[AM05] Cr2Nb (space group Fd-3m), on the lattice of VCr2: density of states within about 0.2 eV of the Fermi level = 1.121 states/eV per atom, largest spin moment on one atom = 0.000 μB